{"formula": "α-cristobalite SiO2(101) with 4.9 single silanols per nm²", "case": "band of the Si-O stretch of OH bonded to Si (mixed with the bend of OH bonded to Si; motion of the slab's own bonds; the lower in wavenumber of 2 such; one mode per cell) at the reacting site after the step O-SiMe3* + BCl3 → O-BCl2* + SiMe3Cl (earlier: SiMe3(NMe2) binds at O-H and loses NMe2 as HNMe2), 1.6 nm² cell", "xc": "rev-vdW-DF2", "remark": "not checked against measurements; the product may have lower forms", "IR intensity per cell from the dynamic dipole normal to the surface [km/mol]": 24}